First-principles data

## ruthenium (space group P6₃/mmc), interstitial carbon paired with off-centre substitutional fluorine on the ruthenium site, 96-atom host supercell
RPBE on rescaled r²SCAN geometries results
remark: not checked against measurements; may include binding to the vacancy beside F; the interaction reaches far, so further shells and periodic images may matter; only an order of magnitude, with no vibrational entropy
log₁₀ K_pair at 100 °C (dilute-limit equilibrium ratio of pair concentration to the product of isolated-solute concentrations, all per host atom): 10.6
log₁₀ K_pair at 400 °C (dilute-limit equilibrium ratio of pair concentration to the product of isolated-solute concentrations, all per host atom): 6.1

## Al (space group Fm-3m), Mo-N pair (Mo on Al's site and interstitial N), 108-site supercell
PBEsol on rescaled r²SCAN geometries results
remark: not checked against measurements; the interaction reaches far, so further shells and periodic images may matter; may not be converged with the k-mesh; only an order of magnitude, with no vibrational entropy
log₁₀ K_pair at 100 °C (dilute-limit equilibrium ratio of pair concentration to the product of isolated-solute concentrations, all per host atom): 2.5
log₁₀ K_pair at 400 °C (dilute-limit equilibrium ratio of pair concentration to the product of isolated-solute concentrations, all per host atom): 1.9

## Co (space group Fm-3m), Mn-C pair (Mn on Co's site and interstitial C), 108-site supercell
RPBE on rescaled r²SCAN geometries results
remark: not checked against measurements; only an order of magnitude, with no vibrational entropy
log₁₀ K_pair at 100 °C (dilute-limit equilibrium ratio of pair concentration to the product of isolated-solute concentrations, all per host atom): 2.4
log₁₀ K_pair at 400 °C (dilute-limit equilibrium ratio of pair concentration to the product of isolated-solute concentrations, all per host atom): 1.8